Calculated properties

Within DFT-r2SCAN, cleavage through a sheet of Sn on Cu sites in the (111) plane of Cu in Fm-3m (18.09 Sn per nm² or 1 per primitive cell of the plane, neutral cell, cut between atomic planes 2.06 Å apart) (remark: this method missed its lab check) is found to have a change in the relaxed work of separation per Sn atom (its segregation energy from the crystal to the new surface, negative if it embrittles) of -0.65 eV and a relative change in the relaxed work of separation (from the pure crystal's) of -60.0 %.